| Formula | Symmetry | Case | Theory | Remark | Result |
|---|---|---|---|---|---|
| dissociation of adsorbed cyclo[C(CHC)CHCHCHCHCH] into cyclo[C(CHC)CHCCHCHCH]* and H* on Ru(10-11) | - | - | harmonic transition-state theory on r2SCAN+rVV10//rev-vdW-DF2 | the same calculation in rev-vdW-DF2 missed its lab check on barriers | log10 of the forward rate constant in s⁻¹ at 200 °C 5.9; log10 of the forward rate constant in s⁻¹ at 300 °C 7.2; log10 of the forward rate constant in s⁻¹ at 400 °C 8.1; log10 of the site-normalized backward rate constant in s⁻¹ at unit coverages, 300 °C 7.3 |
| LaMg<sub>2</sub>Ni | Cmcm | r2SCAN structure, axes a < c < b | LAK | - | ballistic conductance per unit area across the (001) plane 0.333 ×10¹⁵ S/m²; ballistic conductance per unit area across the (100) plane 0.478 ×10¹⁵ S/m²; ballistic conductance per unit area across the (010) plane 0.234 ×10¹⁵ S/m²; ballistic conductance per unit area across the (110) plane 0.452 ×10¹⁵ S/m²; ballistic conductance per unit area across the (101) plane 0.456 ×10¹⁵ S/m²; ballistic conductance per unit area across the (011) plane 0.308 ×10¹⁵ S/m² |
| In-Ga-O in the amorphous phase (In:Ga at. ratio 1:1) | - | O atom (bonded to 1 In and 2 Ga; 2.70 Å from the defect) at an O vacancy holding two H (charge +2; as one H on metal and a hydroxyl; the missing O was bonded to 2 In and 1 Ga; nearest metals Ga at 1.9 Å, In at 2.3 Å, In at 2.3 Å, Ga at 3.6 Å and In at 3.7 Å) | LAK on r2SCAN geometries | such values missed their lab check; a learned potential made the glass | ¹⁷O quadrupolar coupling constant C_Q 5.52 MHz |
| amorphous InGaZnO4 | - | In atom (bonded to 5 O; 3.02 Å from the defect) at an O vacancy holding one H (charge -1; as H on metal; the missing O was bonded to 1 In, 1 Ga and 2 Zn; nearest metals Zn at 1.9 Å, Zn at 2.1 Å, In at 2.7 Å, Ga at 2.7 Å and Zn at 3.1 Å) | HSE06 on r2SCAN geometries | such values missed their lab check, which had only other elements; a learned potential made the glass; metals trap two of the electrons, and in HSE06 such forms are almost never as stable as charge +1 | ¹¹⁵In NQCC (C_Q) 251 MHz |
| a-SiO<sub>2</sub> with a surface OH coverage of 4.1 per nm² | - | reaction [C2H3O2]* + MoO2Cl2 → Cl* + [C2H3O2]MoO2Cl at a full inhibitor layer of acetic acid (bound by AcOH + OH* → C2H3O2* + H2O; 3.4 per nm²), less one molecule per cell,, 1.45 nm² cell | rev-vdW-DF2//r2SCAN+rVV10 | not checked against measurements; one patch of a glass that a learned potential made; the slab has a lower form | E<sub>TS</sub> − E(separated reactants) 0.81 eV; activation energy E<sub>a</sub> referenced to the adsorbed state 1.44 eV; ΔE<sub>r</sub> for forming the adsorbed products from the non-interacting reactants -0.56 eV; energy of the separated products relative to the separated reactants 0.28 eV |
| reaction in which OH⁻, accompanied by N(CH<sub>3</sub>)<sub>4</sub>⁺, splits the Si–N bond of the silicon nitride model fragment Si(NH<sub>2</sub>)<sub>3</sub>-NHSiH<sub>3</sub> in an aqueous medium | - | 3 further explicit waters, etchant at 1 mol/L, its parts already together, associative path | ωB97M-V/C-PCM//B3LYP-D4 | this method missed its lab check; in ωB97M-V/SMD it lies below a neighboring minimum, so is no barrier from that side | ΔG(separated reactants → H-transfer TS3) at 25 °C 75.4 kJ mol⁻¹; ΔG‡ of TS4 (H transfer) measured from the separated reactants at 25 °C 80.2 kJ mol⁻¹ |
| Al<sub>5</sub>W | P6<sub>3</sub>22 | Al lattice sites left vacant at random, 6.2 per 100 lattice sites, or 8% of the Al sites | DFT (PBEsol) | many defects may have changed form on relaxing | density 5.75 g/cm3; volume change relative to the perfect crystal with the same number of lattice sites (uncertainty at least 0.5 percentage points) -1.8 % |
| clean W(110) surface | - | reaction SiH2I2 → SiH2I* + I* at a full inhibitor layer of (dimethylamino)trimethylsilane (bound by SiMe3(NMe2) → SiC5H14N* + ½ H2; 2.0 per nm²), less one molecule per cell,, 1.48 nm² cell, gas at 10 Pa | transition-state theory on rev-vdW-DF2//r2SCAN+rVV10 | not checked against measurements; an upper limit; with estimated vibrations | lg of the reactive collision probability at the surface at 400 °C 0.0 |
| anatase-type TiO<sub>2</sub> with Ti-site co-doping by 1 Er and 1 Ta per 8 formula units | - | lowest arrangement found, stress-free, space group P1, the ideal anatase cell's axes a ≤ b, single domain at 0 K and fixed strain | DFT (PBEsol) | the same calculation in r2SCAN+rVV10 missed its lab check; seems to include a switch that may be irreversible; the cell is polar, so this may be a frozen ferroelectric's response | large-signal permittivity along b over ±1 MV/cm 100; ΔP<sub>b</sub> at 1 MV/cm (stiffer polarity) 4.99 μC/cm²; energy-storage density W at E = 1 MV/cm (E ∥ b, stiffer polarity) 2.39 J/cm³; induced polarization along b at 1 MV/cm for the field polarity with the larger response 12.60 μC/cm²; volumetric capacitive energy density at 1 MV cm⁻¹ along b, for the field sign giving the larger induced polarization 2.57 J/cm³ |
| the gas-phase dissociation SiCpF2 → SiF2 + Cp | - | - | ωB97M-V//ωB97X-D3(BJ) | not checked against measurements | bond cleavage energy at 0 K 0.82 eV |
| elemental silver | Fm-3m | atomic Cl adsorbate on the (111)-oriented surface, unreconstructed, with the A step (close-packed, with a square microfacet), on the vicinal (557) surface with terraces 14.1 Å wide, one Cl per 8.6 Å of step, with Cl at the step, in an hcp hollow, bonded to 2 Ag of the step's edge and 1 Ag of the terrace | DFT (PBEsol) | converged only to about 0.04 eV | change in work function (Φ − Φ<sub>clean</sub>) 0.35 eV |
| O vacancy in an Ru(0001)/amorphous SiO<sub>2</sub>/Ru(0001) stack with 1.1 more O per nm² | - | 1.8 Å from the electrode's outer plane at interface 2, at a site bonded to 2 Ru + 1 Si, 10.5×10¹³ per cm² | DFT (PBEsol) | one site in one model; only its sign was checked against measurements | change in n-type Schottky barrier height, ΔSBH_n (positive with rising EWF) 0.31 eV |
| amorphous mixed oxide of indium, gallium and zinc in the atomic proportions 1:1:2 | - | Ga atom (bonded to 4 O; 3.10 Å from the defect) at an O vacancy holding one H (charge +1; as H on metal; the missing O was bonded to 1 In and 2 Zn; nearest metals Zn at 1.8 Å, In at 2.0 Å, Zn at 2.8 Å, Zn at 2.9 Å and Zn at 3.0 Å) | HSE06 on r2SCAN geometries | such values missed their lab check; a learned potential made the glass | nuclear quadrupole coupling constant C_Q of ⁷¹Ga 10.9 MHz |
| reaction Ru(Me-amd)2(CO)2(g) + SiH4(g) → RuSi(s) + 2 CH3NCCH2(g) + 2 HCN(g) + 2 CO(g) + 5 H2(g) | - | Me-amd: N,N'-dimethylacetamidinate | rev-vdW-DF2 | this method missed its lab check, putting depositions too far uphill | reaction energy (electronic) 7.60 eV; Gibbs reaction energy at 200 °C, all gases at 1 bar each 0.44 eV; Gibbs reaction energy at 300 °C, all gases at 1 bar each -0.81 eV; Gibbs reaction energy at 400 °C, all gases at 1 bar each -2.07 eV |
| the aqueous cleavage of the Ge-O bond of GeH(GeH3)2-OH (a cluster model of germanium) by HF | - | 3 further explicit waters, etchant at 1 mol/L, associative path | LC-ωPBE-D3(BJ)/SMD//B3LYP-D4 | this method missed its lab check | Gibbs free energy of activation ΔG‡ at 25 °C for the greatest climb from the reactants or any previously reached minimum 64.0 kJ mol⁻¹; common logarithm of the transition-state theory (TST) rate per bond per second in 1 molar etchant at 25 °C 1.6 |
| gaseous MoCpF2⁻ | - | triplet, anion of: (cyclopentadienyl)difluoromolybdenum | ωB97X-D3(BJ) | - | shortest distance from the central molybdenum atom to a ligand carbon atom 2.220 Å; longest Mo(center)–C(ligand) distance 2.315 Å; shortest distance from the central molybdenum atom to a ligand fluorine atom 1.977 Å; longest Mo(center)–F(ligand) distance 2.000 Å; smallest Cp(centroid)–Mo–F angle 135 degrees; ∠(Cp–Mo–F)_max 137 degrees |
| intermediate species in the vapor-phase ligand exchange of CuI with Al(CH<sub>3</sub>)<sub>3</sub> producing Cu(CH<sub>3</sub>) and Al(CH<sub>3</sub>)<sub>2</sub>I | - | singlet, with both the old and the new bonds | PBE0-D3(BJ)//ωB97X-D3(BJ) | not checked against measurements | relative enthalpy ΔH at 298 K (isolated reactants taken as zero) -136.9 kJ mol⁻¹ |
| Mo<sub>3</sub>Si-on-Mo<sub>3</sub>Si(110) thermal ALD (Si-terminated starting surface, MoCl<sub>4</sub> pulse then SiH<sub>3</sub>N(CH<sub>3</sub>)<sub>2</sub> pulse) | - | doses: 10 Pa for 2 s then 100 Pa for 10 s, with 5 s purges | a mean-field microkinetic model on r2SCAN+rVV10//rev-vdW-DF2 (worse than guessing on published processes) | this model missed its lab check; some by-products' volatility is assumed; saturation is unsure, as dense layers rebuild the surface; self-limited growth, off the film's composition, with solid C favoured | net Mo GPC at 200 °C 5.7 atoms/nm²; net Si GPC at 200 °C 11 atoms/nm² |
| InAs (space group F-43m) doped with 5.6×10²⁰ cm⁻³ C occupying 3.12% of the As sublattice | - | periodic array of neutral dopants, at the undoped r2SCAN+rVV10 lattice, no spin-orbit coupling | HSE06 on r2SCAN geometries | not checked against measurements | number of free holes per dopant atom 1; theoretical forbidden energy gap of the dopant-free host 0.385 eV |
| magnesia | - | As-for-O substitution, neutral, 1 unpaired electron | PBEsol (partly with r2SCAN force constants) + T-matrix and Boltzmann transport | the same calculation in r2SCAN missed its lab check; leaves out scattering by the defect's spin or reorientation; sensitive to a small gap between the defect's levels | number density of defects degrading the 300 K lattice thermal conductivity by 10% 1.1e+19 cm⁻³; number density of defects degrading the 300 K lattice thermal conductivity by 50% 1.7e+20 cm⁻³ |
| cubic indium sesquioxide | - | Ti-for-In substitution, charge +1, on the In site with 6 O at 2.13 to 2.23 Å, atom: In with 6 O at 2.16 to 2.28 Å, 3.4 Å from the defect | r2SCAN meta-GGA | - | ground-state partial charge on indium from Bader analysis 1.94 e; change in In Bader charge relative to the perfect crystal 0.00 e |
| Cu(111) with an adatom | - | reaction Cu* + 2 HCl(g) + N2H4(g) → CuCl2(N2H4)(g) + H2(g) at the added Cu atom (originally bonded to 3 Cu), 1.37 nm² cell | r2SCAN+rVV10 | not checked against measurements | overall ΔE per removed atom -0.99 eV |
| aqueous half-reaction [Mn(NH3)2(H2O)4]³⁺ + e⁻ ⇌ [Mn(NH3)2(H2O)4]²⁺ | - | - | PBE0-D3(BJ)/SMD//B3LYP-D4 with no outer waters and a literature proton hydration energy | the same calculation in ωB97M-V/SMD missed its lab check; the method's mean absolute error on like measurements is 0.38 V | standard electrode potential vs SHE 1.67 V |
| one adsorbed Pt atom on an Al(111) substrate | - | - | RPBE | the same calculation in r2SCAN+rVV10 missed its lab check on barriers | minimum activation energy for surface diffusion by hopping 0.102 eV; adatom–surface atom exchange barrier, E<sub>ex</sub> 0.462 eV |
| AlMe3 adsorbed on bare β-Ga2O3(010) | - | coverage 0.73 per nm², intact | rev-vdW-DF2//r2SCAN+rVV10 | not checked against measurements; partly dissociated, with a bond stretched by over 18%; counts from the monomer, though the vapour can be largely dimers; the surface is metastable, as it has a lower form; at best metastable, as a reacted form is lower in r2SCAN+rVV10 | energy of adsorption, negative when adsorption is favorable -2.31 eV |
| wz-AlN with a cation-site Dy concentration of 33.3% | - | stress-free, one quasi-random Al32Dy16N48 cell | DFT (PBEsol) | not checked against measurements | unit-cell dimension a 3.347 Å; cell parameter c 5.177 Å |
| HfO2 | Pca21 | Si on Hf's site next to interstitial H, charge -1, C1 symmetry, atom: the defect's H, with 1 Si as neighbours | r2SCAN meta-GGA | - | maximum eigenvalue of the atom's 3×3 on-site Hessian block (all other atoms frozen) 27.0 eV/Å²; on-site force constant along the intermediate principal axis (all other atoms fixed) 3.26 eV/Å²; smallest eigenvalue of the on-site force-constant matrix with all other atoms held fixed 2.95 eV/Å²; harmonic ZPE(H) − ZPE(D) 81 meV |
| alpha-aluminium oxide | R-3c | Zr-for-Al substitution | DD-RSH-CAM | - | nearest-neighbour distance d<sub>NN</sub> of Zr (neighbour: O), charge +1 1.97 Å; displacement of Zr from the lattice site in charge state +1 0.14 Å; nearest-neighbour distance d<sub>NN</sub> of Zr (neighbour: O), charge 0 1.99 Å; displacement of Zr from the lattice site in charge state 0 0.15 Å; nearest-neighbour distance d<sub>NN</sub> of Zr (neighbour: O), charge -1 2.11 Å; displacement of Zr from the lattice site in charge state -1 0.15 Å |
| the aqueous oxidation of the Si-Ge bond of Si(GeH3)(OH)2-GeH3 (a cluster model of SiGe) by HOCl | - | 3 further explicit waters, etchant at 1 mol/L, multistep oxidation | LC-ωPBE-D3(BJ)/SMD//B3LYP-D4 | this method missed its lab check; ωB97M-V's barriers for Ge and SiGe are far above those from measured etch rates | Gibbs free energy of activation ΔG‡ at 25 °C for the greatest climb from the reactants or any previously reached minimum 101.4 kJ mol⁻¹; common logarithm of the transition-state theory (TST) rate per bond per second in 1 molar etchant at 25 °C -5.0 |
| gas-phase ion-pair formation e⁻ + Hacac → CH3CCHC(O)CH3⁺ + OH⁻ + e⁻ | - | parent molecule: acetylacetone (enol) | CCSD(T)//ωB97X-D3(BJ) | not checked against measurements | thermochemical threshold E<sub>th</sub>(0 K) 10.83 eV |
| one Br atom filling a single Si vacancy in the top atomic layer of the Si-terminated (10-12) facet of TaSi<sub>2</sub> | - | Br relaxes off the site | rev-vdW-DF2 | this method missed its lab check on pure metals | E<sub>f</sub>(Br_Si) vs. HBr(g) − 0.5 H<sub>2</sub>(g) and solid Si -1.00 eV; seg. energy (ref. like site at depth 4.2 Å, negative favors this site) -4.23 eV |
| electron-induced dipolar dissociation of gaseous IrH(PF<sub>3</sub>)<sub>2</sub> into H⁻ and Ir(PF<sub>3</sub>)<sub>2</sub>⁺ | - | - | PBE0-D3(BJ)//ωB97X-D3(BJ) | not checked against measurements | thermochemical threshold E<sub>th</sub>(0 K) 10.11 eV |